Calculated properties

1. thortveitite-type Mn2P2O7 [C2/m], -1% biaxial strain in the (100) plane: r2SCAN meta-GGA largest local magnetic moment (spin contribution) 4.566 μ_B
2. Si3C [No. 115]: DFT (PBE) atomic volume 14.9 Å³ per atom
3. GaTe, sheet, +4% uniaxial strain in its plane, at right angles to a shortest lattice vector: r2SCAN meta-GGA (remark: doubtful) electron effective mass 0.26 m0
4. Sb2SeTe2, 2D form, +0.8% in-plane biaxial strain: HSE06@PBE calculated band-gap energy 1.12 eV
5. lanthanum aluminum selenide LaAlSe3 [No. 119]: PET-OMat-S+D3(BJ) (machine-learned potential) lowest Γ-point phonon frequency excluding acoustic modes (imaginary reported as negative) 14.41 cm^-1
6. AlB7As8 [No. 44]: PET-MAD-S 1.6+D3(BJ) (machine-learned potential) lowest Γ-point phonon frequency excluding acoustic modes (imaginary reported as negative) -185.5 cm^-1
7. PbTi2NbO6 [P4/mmm]: DFT-LDA density of states N(E) averaged over approximately EF ± 0.2 eV 0.874 states/eV per atom, largest local magnetic moment (spin contribution) 0.000 μ_B
8. tungsten zirconium nitride WZrN2 [No. 51], at the lattice parameters of WMoN2: r2SCAN meta-GGA average nearest-neighbor distance 2.152 Å, mean Zr-site bond distance (CN = 6) 2.219 Å
9. Li4TaBiNb2O12 [No. 146], uniaxial strain ε = +1.5% along [0001]: optB88-vdW electron effective mass 2.45 m0
10. tungsten molybdenum tantalum selenide W2MoTaSe8 [No. 156], P = 4 GPa: PBE+D3(BJ) density of states N(E) averaged over approximately EF ± 0.4 eV 0.204 states/eV per atom
11. cobalt copper gallium antimonide CoCuGaSb [No. 26], (001) in-plane biaxial strain of +1%: SevenNet-l3i5 (machine-learned potential) strain energy 0.138 meV/atom, mean in-plane stress σ∥ (positive = tensile) 0.048 GPa
12. Cd4SSe2Te [No. 156]: TASK hole effective mass (harmonic mean over directions) 0.383 m0